rev-vdW-DF2 predicts that the band of the Si-H stretch of SiH bonded to three Si (2 modes per cell) at the reacting site before the step SiH2CH3* → SiH* + CH4(g) (at two bonded surface atoms (Si-SiH2CH3 and Si-H)) on otherwise H-covered Si(110) (1.3 nm² cell) has an intensity-weighted mean harmonic frequency of 2079 cm-1. HSE06 at r2SCAN's lattice predicts that C on Si's site next to interstitial Li in alpha-quartz SiO2 (P3221) (charge +1, C2 symmetry, local vibrational mode: the 3rd highest of 3, in a phonon gap) (remark: its lab check passed, but had no case like this) has a harm. freq. of 990 cm-1.